Measurements on CdTe (F-43m) find a transverse speed of sound of 1.7 km/s (zincblende, 300 K) and a Debye temperature of 163 K (sphalerite, 0 K). At the PBEsol+D3(BJ) level, zinc-blende CdTe (F-43m) shows a transverse speed of sound in a polycrystal of 1.463 km/s and an elastic Debye temperature of 152.8 K.
Experiment gives InN (wurtzite, P63mc) a Debye temperature of 660 K (calorimetric, calorimetry). According to GGA-PBE, rocksalt indium mononitride has a transverse speed of sound in a polycrystal of 3.424 km/s and an elastic Debye temperature of 478.4 K.
According to GGA-PBEsol, ordered Sn0.125Si0.875C (P3m1) has a transverse speed of sound in a polycrystal of 6.463 km/s and an elastic Debye temperature of 954.5 K.
At the PET-OMAD-S+D3(BJ) (machine-learned potential) level, zinc indium selenide (Ama2) shows a transverse speed of sound in a polycrystal of 1.863 km/s and an elastic Debye temperature of 211.0 K.
At the GGA-PBE level, the Mo-Al compound MoAl (Cmmm) shows a transverse speed of sound in a polycrystal of 3.425 km/s and an elastic Debye temperature of 458.9 K.
According to GGA-PBE, potassium mercury antimonide (KHgSb) (P6_3/mmc) (remark: doubtful: the smearing may have much effect on the result) has a transverse speed of sound in a polycrystal of 1.397 km/s and an elastic Debye temperature of 139.8 K.
In the lab, Co (Fm-3m) shows a Debye temperature of 410 K (cubic). In the lab, Co (P63/mmc) shows a transverse speed of sound of 3000 m/s. At the DFT-LDA level, fcc cobalt metal shows a transverse speed of sound in a polycrystal of 3.615 km/s and an elastic Debye temperature of 557.3 K.
At the r2SCAN meta-GGA level, ordered Si0.5Sn0.5 (P6_3mc) shows a transverse speed of sound in a polycrystal of 3.073 km/s and an elastic Debye temperature of 337.0 K.
According to GGA-PBE, the Ti-Ni-Zn compound TiNi2Zn (Pmmm) has a transverse speed of sound in a polycrystal of 2.532 km/s and an elastic Debye temperature of 361.2 K.
According to GGA-PBE, indium gallium aluminum phosphide (InGaAlP3) (P3m1) has a transverse speed of sound in a polycrystal of 3.341 km/s and an elastic Debye temperature of 390.6 K.
According to GGA-PBE, B4P2AsSb (R3m) has a transverse speed of sound in a polycrystal of 5.187 km/s and an elastic Debye temperature of 705.4 K.
According to GGA-PBEsol, Cs2AgCuO2 (C2/m) has a transverse speed of sound in a polycrystal of 1.109 km/s and an elastic Debye temperature of 123.8 K.